Calculations on intermetallic SmRh in Pm-3m with r2SCAN yield a wavelength of the reflectance dip of 450 nm and a reflectance at the local minimum of the reflection spectrum of 40 %.
Calculations on Cu2ZrSe2S in C2/m with r2SCAN+SOC yield a magnitude of the valence-band spin splitting of 0.00 meV, a valence-band spin-splitting coefficient α of 0.00 eV Å, an energy separation of the spin-split conduction bands of 0.00 meV and a linear spin-splitting coefficient of the conduction band of 0.00 eV Å.